DFT results

- dinickel germanide (Ni2Ge) (P6_3/mmc), +1% equibiaxial strain in (0001): DFT (PBE) mean atomic volume 12 Å3/atom